Computed values

O2 on Rh(111) with 4.0 preadsorbed Cl atoms per nm², 1.01 nm² cell by rev-vdW-DF2 → minimum adsorbate–surface O–Rh distance 1.96 Å, oxygen–oxygen bond length in the adsorbate 1.38 Å